Calculated properties

With DFT-LDA, we obtain for a 7-layer stack of BN in Ab Bc Ca Ab Bc Ca Ab stacking (sites lettered from the bottom, anions in capitals) (remark: not checked against measurements) a distance between neighboring atomic planes at the interface of layers 1 and 2 from the bottom of 3.227 Å, a distance between neighboring atomic planes at the interface of layers 2 and 3 from the bottom of 3.232 Å, a distance between neighboring atomic planes at the interface of layers 3 and 4 from the bottom of 3.232 Å, a distance between neighboring atomic planes at the interface of layers 4 and 5 from the bottom of 3.232 Å, a distance between neighboring atomic planes at the interface of layers 5 and 6 from the bottom of 3.232 Å and a distance between neighboring atomic planes at the interface of layers 6 and 7 from the bottom of 3.228 Å. Calculations on 3L-WS2 with AbA/CaC/AbA stacking order (stacking written from the bottom layer up, anion sites capitalized) with DFT-LDA (remark: not checked against measurements) yield a distance between neighboring atomic planes at the interface of layers 1 and 2 from the bottom of 2.942 Å and a distance between neighboring atomic planes at the interface of layers 2 and 3 from the bottom of 2.942 Å.